c-silicon, complex of a substitutional zinc atom and the vacancy, charge -1, spin 1/2, about Cs symmetry, nucleus: Si with 4 Si at 2.35 to 2.36 Å, 3.98 Å from the atom with the most spin, mean of 2 alike | HSE (remark: the isotropic part lacks core polarization) | ²⁹Si principal hyperfine coupling constant (smallest in magnitude): -9.60 MHz | ²⁹Si hyperfine parameter A<sub>2</sub> (principal values ordered by magnitude): -9.91 MHz | largest-magnitude principal component of A(²⁹Si): -18.4 MHz